## methylated amorphous SiO2 (a model of SiOCH), with 2.8 Si-CH3 and 1.4 OH per nm², reaction O-H* + SiH2I2 → O-SiH2I* + HI at a full inhibitor layer of (dimethylamino)trimethylsilane (bound by SiMe3(NMe2) + H* → SiC3H9* + C2H7N; 0.7 per nm²), 1.45 nm² cell, gas at 10 Pa
transition-state theory on rev-vdW-DF2//r²SCAN+rVV10 results
remark: not checked against measurements; one patch of a glass that a learned potential made; the slab may have a lower form; with estimated vibrations
log10 of the net turnover frequency in s⁻¹ at 250 °C, neglecting competing reactions: -9.8
log10 of the net turnover frequency in s⁻¹ at 400 °C, neglecting competing reactions: -7.9
log10 of the net turnover frequency in s⁻¹ at 550 °C, neglecting competing reactions: -6.6